DFT results

HSE06@PBE gives the cadmium zinc telluride Cd₂ZnTe₃ (space group I-4m2, #119) (-2% uniaxial strain along [001]) a calculated Eg^dir of 1.627 eV. r2SCAN0 predicts that the scandium indium aluminum nitride Sc₂InAlN₄ (space group Pmmm, #47) has a calculated Eg^dir of 3.030 eV. HSE06@PBE gives SnSiO₄ (space group C222₁, #20) a calculated Eg^dir of 4.731 eV. HSE06@PBE gives marcasite-type osmium diantimonide (+2% uniaxial strain along [100]) a calculated Eg^dir of 1.166 eV.